SrIr2Al9 (space group I41/amd) by r2SCAN (remark: metallic, and in good metals electrons carry most of the heat) -> bulk over shear modulus 2.01, longitudinal sound speed 5.67 km/s, transverse sound speed 3.10 km/s, mean sound speed 3.46 km/s, Debye temperature 402 K, minimum lattice thermal conductivity 1.0 W/(m K)
Bi4Ta3O14 (space group C2/c) by HSE06 -> computed gap of one spin 4.37 eV
YMgAgIn (space group F-43m) by r2SCAN -> electrons per atom (filled shells, Y 4d) 2.5, band centre from the Fermi level (filled shells, Y 4d) -2.23 eV, electrons per atom (filled shells, Ag 4d) 9.8, band centre from the Fermi level (filled shells, Ag 4d) -5.22 eV, electrons per atom (filled shells, In 5s) 1.3, band centre from the Fermi level (filled shells, In 5s) -6.04 eV
FeInIrO6 (space group P-31c) by r2SCAN+U shifted to the HSE06 gap -> refractive index at long wavelengths 3.29, electronic permittivity 10.8, refractive index at 589 nm 3.07, birefringence at long wavelengths 0.268, birefringence at 589 nm 0.625, onset of direct absorption at 1 per μm 1.23 eV
KErTe2 (space group R-3m) by r2SCAN+rVV10 shifted to the HSE06 gap -> refractive index at 589 nm (across c) 2.82, refractive index at 589 nm (along c) 2.54
LaRhPdSbAs (space group P4/nmm) by r2SCAN -> field gradient Vzz (La) 3.46 ×10²¹ V/m², field gradient's asymmetry (La) 0.00, quadrupole coupling size (La) 17.2 MHz, highest NQR line (La) 3.69 MHz, field gradient Vzz (Rh) -3.76 ×10²¹ V/m², field gradient's asymmetry (Rh) 0.00
La2ScPd4Ga3 (space group P-4m2) by r2SCAN -> absorption of a small sphere in water (400 to 700 nm) 24 μm²/μm³, absorption of a small sphere in water (700 to 1350 nm) 5.9 μm²/μm³
Hf6AlN (space group R-3) by r2SCAN -> volume 19 Å³ per atom